First-principles data

compound & space group & functional & heat of formation [eV per atom] \\
\hline
CoMo2Ta3 & P4/mmm & mBEEF & -0.14 \\
Ni3Fe5 & R32 & r2SCAN+rVV10 & 0.04 \\
RuVNb & I4mm & HSE06 & -0.35 \\
TiSi6C7 & R3m & PBEsol & -0.21 \\